Crystal & Space group & Theory & Result \\
\hline
Fr$_2$CuAsBr$_6$ & #225 & HSE & computed energy band gap 1.02 eV \\
C$_4$H$_8$CdO$_6$ & #14 & r2SCAN+rVV10 & elastic shear modulus 12.3 GPa; Young's modulus E 31.6 GPa; Poisson's ratio σ 0.29; crystal density 2.64 g cm⁻³; bulk modulus 21.5 GPa; universal anisotropy index A^U 1.3 \\
bismuth magnesium chromium oxide Bi$_2$MgCrO$_6$ & #2 & r2SCAN+U & fractional change in magnetic moment per fractional change in volume 0.61; bulk modulus 140 GPa \\
lithium copper hafnium selenide LiCu$_3$HfSe$_4$ & #215 & HSE & computed smallest direct band-gap energy E$_g$,dir 2.90 eV; computed band-gap energy (incl. SOC) 2.72 eV; computed minimum direct band gap with spin-orbit coupling 2.87 eV \\
Ca-Ag-Zn compound Ca$_3$Ag$_7$Zn$_4$ & #12 & r²SCAN & stiffness coefficient c$_{11}$ 95.6 GPa; stiffness coefficient c$_{12}$ 49.4 GPa; stiffness coefficient c$_{13}$ 50.0 GPa; stiffness coefficient c$_{22}$ 96.8 GPa; stiffness coefficient c$_{23}$ 58.7 GPa; stiffness coefficient c$_{33}$ 93.1 GPa \\
lead lanthanum chloride PbLa$_2$Cl$_8$ & #12 & r2SCAN+rVV10 & electron density-of-states effective mass 7.6 mₑ; electron effective density of states (Nc) at 300 K 5.3e+20 cm^-3; spacing of the two lowest CBs 0.11 eV; hole effective mass 1.6 mₑ; m$_{dh}$* 3.0 mₑ; N$_v$ at 300 K 1.3e+20 cm^-3 \\
La2YAuTe5 & Cmc21 & r2SCAN shifted to the HSE06 gap + spin-orbit coupling & zero-frequency electronic refractive index 3.58; ε$_∞$ 12.8; refractive index at a wavelength of 589 nm 3.94; zero-frequency electronic birefringence Δn(0) 0.200; birefringence value (Δn) at λ = 589 nm 0.165; photon energy at which the direct absorption coefficient reaches 1 μm⁻¹ 0.78 eV \\
lithium copper fluoride LiCuF$_6$ & #15 & r²SCAN & ΔE(VB1–VB2) 0.00 eV \\